Calculated properties

compound; space group; case; theory; remark; result; observed
AgCdITe; #156; -; r2SCAN+rVV10; -; net moment 0.00 μB/atom; -
BiAsS3; Pnma; -; r2SCAN+rVV10; -; volume 24.8 Å³/atom; -
Mn₃N; #187; -; DFT (PBEsol); -; energy of formation -0.25 eV/atom; Mn3N (phase not stated): formation enthalpy -31.2 kcal/mol (298 K)
O₈Ti₃V; #21; -; r2SCAN+U; the magnetic order is undecided; "largest atomic moment 0.78 μB; magnetisation 0.08 T; lead of parallel spins over the best other order 0.0 meV per magnetic atom"; -
B₂CS₂Si; #166; -; diffusion Monte Carlo on cohesion (with LDA's fixed nodes); -; cohesive energy by diffusion Monte Carlo 5.46 eV per atom; -
copper monoxide; #66; -; r2SCAN meta-GGA; -; bulk modulus 187 GPa; -
CaCo₃Cu₅; #156; -; r2SCAN meta-GGA; -; energy of formation -0.04 eV/atom; -
SrAg2S2; I41/amd; -; r2SCAN meta-GGA; -; energy of formation -1.06 eV/atom; -
PbPd₉; #65; -; r2SCAN meta-GGA; -; bulk modulus 167 GPa; -
Al₂B₂Mn₄Mo₂Zn₅; #65; double counting: fixed, kelvin: 600; r2SCAN+DMFT at 600 K with a fixed double counting, paramagnetic; -; "paramagnet's gap by DMFT 0.0 eV; paramagnet's largest lasting local moment along one axis by DMFT 3.12 μB; largest instantaneous local moment along one axis by DMFT 3.34 μB"; -
Ga₂Ge₇; #164; -; r2SCAN meta-GGA; -; net moment 0.00 μB/atom; -
F₇RuZn; #65; -; r2SCAN+rVV10; the magnetic order is undecided; net moment 0.17 μB/atom; -